We ran harmonic transition-state theory on rev-vdW-DF2 on dissociation of adsorbed cyclo[C(CHC)CCHCHCH] into cyclo[C(CHC)CCCHCH]* and H* on Ru(0001) (remark: this method missed its lab check on barriers) and found that its log10 kf(200 °C) in s⁻¹ is 6.9, its log10 kf(300 °C) in s⁻¹ is 7.9, its log10 kf(400 °C) in s⁻¹ is 8.7 and its common logarithm of the rate constant of the back reaction in s⁻¹ per site, at 300 °C and unit coverages is 7.9.

We ran harmonic transition-state theory on RPBE//rev-vdW-DF2 on dissociation of adsorbed cyclo[C(CH2CH3)CH2CH2CH2CH2CH] into cyclo[C(CH2CH3)CH2CH2CH2CHCH]* and H* on Mo(111) (remark: the reactant is unbound in this method, so this means little) and found that its log10 kf(200 °C) in s⁻¹ is 11.7, its log10 kf(300 °C) in s⁻¹ is 11.9 and its log10 kf(400 °C) in s⁻¹ is 12.1.